First-principles data

r²SCAN gives AgIr<sub>2</sub>S<sub>4</sub> (Fd-3m, No. 227) a smallest principal plasma frequency of 2.09 eV, a ħω_p (largest principal component) of 2.09 eV, a root mean square Fermi velocity of 2.03 10⁵ m/s, a ρ<sub>0λ</sub> of 24.2 10⁻¹⁶ Ω m², a ρ<sub>0λ</sub> along the optimal transport axis of 24.2 10⁻¹⁶ Ω m² and a ρλ along the worst axis of 24.2 10⁻¹⁶ Ω m².
r²SCAN predicts that ScAlC (Cmcm, No. 63) has a smallest principal plasma frequency of 2.08 eV, a ħω_p (largest principal component) of 3.44 eV, a root mean square Fermi velocity of 5.64 10⁵ m/s, a ρ<sub>0λ</sub> of 42.3 10⁻¹⁶ Ω m², a ρ<sub>0λ</sub> along the optimal transport axis of 26.9 10⁻¹⁶ Ω m² and a ρλ along the worst axis of 62.6 10⁻¹⁶ Ω m².
r²SCAN gives Y2Cu2Al (Cmmm) a smallest principal plasma frequency of 2.55 eV, a ħω_p (largest principal component) of 5.17 eV, a root mean square Fermi velocity of 5.02 10⁵ m/s, a ρ<sub>0λ</sub> of 14.9 10⁻¹⁶ Ω m², a ρ<sub>0λ</sub> along the optimal transport axis of 10.8 10⁻¹⁶ Ω m² and a ρλ along the worst axis of 32.7 10⁻¹⁶ Ω m².
PBE gives Ru4MoTaB4 (P1, #1) a smallest principal plasma frequency of 1.72 eV, a ħω_p (largest principal component) of 2.31 eV, a root mean square Fermi velocity of 1.56 10⁵ m/s, a ρ<sub>0λ</sub> of 19.0 10⁻¹⁶ Ω m², a ρ<sub>0λ</sub> along the optimal transport axis of 15.8 10⁻¹⁶ Ω m² and a ρλ along the worst axis of 25.3 10⁻¹⁶ Ω m².
r²SCAN predicts that RbHg2 (Imma) has a smallest principal plasma frequency of 3.03 eV, a ħω_p (largest principal component) of 3.81 eV, a root mean square Fermi velocity of 5.43 10⁵ m/s, a ρ<sub>0λ</sub> of 23.5 10⁻¹⁶ Ω m², a ρ<sub>0λ</sub> along the optimal transport axis of 19.9 10⁻¹⁶ Ω m² and a ρλ along the worst axis of 29.5 10⁻¹⁶ Ω m².
PBE gives Zr<sub>3</sub>Ga (I-4, No. 82) a smallest principal plasma frequency of 1.09 eV, a ħω_p (largest principal component) of 1.19 eV, a root mean square Fermi velocity of 1.05 10⁵ m/s, a ρ<sub>0λ</sub> of 44.5 10⁻¹⁶ Ω m², a ρ<sub>0λ</sub> along the optimal transport axis of 40.9 10⁻¹⁶ Ω m² and a ρλ along the worst axis of 46.5 10⁻¹⁶ Ω m².
r²SCAN gives VMo<sub>2</sub>P (I-42m, No. 121) a smallest principal plasma frequency of 1.91 eV, a ħω_p (largest principal component) of 2.72 eV, a ρ<sub>0λ</sub> of 24.4 10⁻¹⁶ Ω m², a ρ<sub>0λ</sub> along the optimal transport axis of 17.7 10⁻¹⁶ Ω m², a ρλ along the worst axis of 30.2 10⁻¹⁶ Ω m² and a root mean square Fermi velocity of 2.12 10⁵ m/s.
r²SCAN predicts that D022 NbPd3 (I4/mmm) has a smallest principal plasma frequency of 3.61 eV, a ħω_p (largest principal component) of 4.93 eV, a root mean square Fermi velocity of 5.12 10⁵ m/s, a ρ<sub>0λ</sub> of 13.4 10⁻¹⁶ Ω m², a ρ<sub>0λ</sub> along the optimal transport axis of 11.5 10⁻¹⁶ Ω m² and a ρλ along the worst axis of 19.6 10⁻¹⁶ Ω m².
PBEsol gives CaIr<sub>3</sub>B<sub>4</sub> (P6<sub>3</sub>/m, No. 176) a smallest principal plasma frequency of 1.28 eV, a ħω_p (largest principal component) of 3.75 eV, a root mean square Fermi velocity of 2.88 10⁵ m/s, a ρ<sub>0λ</sub> of 27.7 10⁻¹⁶ Ω m², a ρ<sub>0λ</sub> along the optimal transport axis of 11.9 10⁻¹⁶ Ω m² and a ρλ along the worst axis of 81.9 10⁻¹⁶ Ω m².
r²SCAN+rVV10 predicts that CaN2 (C2/c) has a smallest principal plasma frequency of 3.12 eV, a ħω_p (largest principal component) of 5.96 eV, a root mean square Fermi velocity of 5.47 10⁵ m/s, a ρ<sub>0λ</sub> of 10.8 10⁻¹⁶ Ω m², a ρ<sub>0λ</sub> along the optimal transport axis of 7.8 10⁻¹⁶ Ω m² and a ρλ along the worst axis of 27.3 10⁻¹⁶ Ω m².
r²SCAN predicts that Lu3Ru3SiAs2 (P-62m) has a smallest principal plasma frequency of 0.89 eV, a ħω_p (largest principal component) of 6.29 eV, a root mean square Fermi velocity of 6.51 10⁵ m/s, a ρ<sub>0λ</sub> of 24.0 10⁻¹⁶ Ω m², a ρ<sub>0λ</sub> along the optimal transport axis of 8.5 10⁻¹⁶ Ω m² and a ρλ along the worst axis of 253.4 10⁻¹⁶ Ω m².
r²SCAN gives SrPd<sub>3</sub>B<sub>2</sub> (P6/mmm, No. 191) a smallest principal plasma frequency of 3.28 eV, a ħω_p (largest principal component) of 6.24 eV, a root mean square Fermi velocity of 4.39 10⁵ m/s, a ρ<sub>0λ</sub> of 14.0 10⁻¹⁶ Ω m², a ρ<sub>0λ</sub> along the optimal transport axis of 9.7 10⁻¹⁶ Ω m² and a ρλ along the worst axis of 17.9 10⁻¹⁶ Ω m².
r²SCAN predicts that ZrCu<sub>2</sub>P<sub>2</sub> (P-3m1, No. 164) has a smallest principal plasma frequency of 2.48 eV, a ħω_p (largest principal component) of 3.19 eV, a root mean square Fermi velocity of 6.34 10⁵ m/s, a ρ<sub>0λ</sub> of 42.9 10⁻¹⁶ Ω m², a ρ<sub>0λ</sub> along the optimal transport axis of 32.0 10⁻¹⁶ Ω m² and a ρλ along the worst axis of 51.7 10⁻¹⁶ Ω m².
r²SCAN predicts that BaPdP (P2<sub>1</sub>3, No. 198) has a smallest principal plasma frequency of 1.53 eV, a ħω_p (largest principal component) of 1.53 eV, a root mean square Fermi velocity of 2.72 10⁵ m/s, a ρ<sub>0λ</sub> of 62.5 10⁻¹⁶ Ω m², a ρ<sub>0λ</sub> along the optimal transport axis of 62.5 10⁻¹⁶ Ω m² and a ρλ along the worst axis of 62.5 10⁻¹⁶ Ω m².
r²SCAN+rVV10 predicts that NaBa<sub>2</sub>O (Cmme, No. 67) has a smallest principal plasma frequency of 2.07 eV, a ħω_p (largest principal component) of 2.65 eV, a root mean square Fermi velocity of 4.47 10⁵ m/s, a ρ<sub>0λ</sub> of 39.8 10⁻¹⁶ Ω m², a ρ<sub>0λ</sub> along the optimal transport axis of 33.0 10⁻¹⁶ Ω m² and a ρλ along the worst axis of 49.3 10⁻¹⁶ Ω m².
PBEsol gives CrB-type HfAl (Cmcm, No. 63) a smallest principal plasma frequency of 3.31 eV, a ħω_p (largest principal component) of 6.26 eV, a root mean square Fermi velocity of 5.23 10⁵ m/s, a ρ<sub>0λ</sub> of 12.8 10⁻¹⁶ Ω m², a ρ<sub>0λ</sub> along the optimal transport axis of 7.1 10⁻¹⁶ Ω m² and a ρλ along the worst axis of 21.8 10⁻¹⁶ Ω m².
r²SCAN predicts that SrCuSi (P6<sub>3</sub>/mmc, No. 194) has a smallest principal plasma frequency of 1.03 eV, a ħω_p (largest principal component) of 5.93 eV, a root mean square Fermi velocity of 5.62 10⁵ m/s, a ρ<sub>0λ</sub> of 14.9 10⁻¹⁶ Ω m², a ρ<sub>0λ</sub> along the optimal transport axis of 10.3 10⁻¹⁶ Ω m² and a ρλ along the worst axis of 151.2 10⁻¹⁶ Ω m².
r²SCAN gives YRh<sub>2</sub>Si<sub>2</sub> (I4/mmm, No. 139) a smallest principal plasma frequency of 3.76 eV, a ħω_p (largest principal component) of 5.28 eV, a root mean square Fermi velocity of 5.09 10⁵ m/s, a ρ<sub>0λ</sub> of 15.3 10⁻¹⁶ Ω m², a ρ<sub>0λ</sub> along the optimal transport axis of 10.9 10⁻¹⁶ Ω m² and a ρλ along the worst axis of 19.0 10⁻¹⁶ Ω m².
PBEsol gives Zr8Nb2Sb7 (P-31m) a smallest principal plasma frequency of 2.17 eV, a ħω_p (largest principal component) of 2.25 eV, a root mean square Fermi velocity of 2.39 10⁵ m/s, a ρ<sub>0λ</sub> of 28.1 10⁻¹⁶ Ω m², a ρ<sub>0λ</sub> along the optimal transport axis of 28.0 10⁻¹⁶ Ω m² and a ρλ along the worst axis of 28.2 10⁻¹⁶ Ω m².
r²SCAN predicts that CaTc<sub>4</sub>P<sub>2</sub> (Cmmm, No. 65) has a smallest principal plasma frequency of 2.28 eV, a ħω_p (largest principal component) of 4.30 eV, a root mean square Fermi velocity of 3.76 10⁵ m/s, a ρ<sub>0λ</sub> of 15.4 10⁻¹⁶ Ω m², a ρ<sub>0λ</sub> along the optimal transport axis of 10.6 10⁻¹⁶ Ω m² and a ρλ along the worst axis of 37.4 10⁻¹⁶ Ω m².
PBEsol predicts that La<sub>3</sub>NiN (Pnma, No. 62) has a smallest principal plasma frequency of 1.88 eV, a ħω_p (largest principal component) of 2.25 eV, a root mean square Fermi velocity of 2.10 10⁵ m/s, a ρ<sub>0λ</sub> of 27.3 10⁻¹⁶ Ω m², a ρ<sub>0λ</sub> along the optimal transport axis of 22.7 10⁻¹⁶ Ω m² and a ρλ along the worst axis of 30.8 10⁻¹⁶ Ω m².
r²SCAN predicts that CaRu2P2 (I4/mmm) has a smallest principal plasma frequency of 3.85 eV, a ħω_p (largest principal component) of 4.84 eV, a root mean square Fermi velocity of 6.63 10⁵ m/s, a ρ<sub>0λ</sub> of 18.6 10⁻¹⁶ Ω m², a ρ<sub>0λ</sub> along the optimal transport axis of 14.4 10⁻¹⁶ Ω m² and a ρλ along the worst axis of 21.8 10⁻¹⁶ Ω m².
r²SCAN gives Co<sub>2</sub>MnAl (Fm-3m, No. 225) a smallest principal plasma frequency of 2.20 eV, a ħω_p (largest principal component) of 2.20 eV, a root mean square Fermi velocity of 2.32 10⁵ m/s, a ρ<sub>0λ</sub> of 26.6 10⁻¹⁶ Ω m², a ρ<sub>0λ</sub> along the optimal transport axis of 26.6 10⁻¹⁶ Ω m² and a ρλ along the worst axis of 26.6 10⁻¹⁶ Ω m².
r²SCAN gives InTaS<sub>2</sub> (P6<sub>3</sub>/mmc, No. 194) a smallest principal plasma frequency of 3.15 eV, a ħω_p (largest principal component) of 4.34 eV, a root mean square Fermi velocity of 6.01 10⁵ m/s, a ρ<sub>0λ</sub> of 20.4 10⁻¹⁶ Ω m², a ρ<sub>0λ</sub> along the optimal transport axis of 16.5 10⁻¹⁶ Ω m² and a ρλ along the worst axis of 38.6 10⁻¹⁶ Ω m².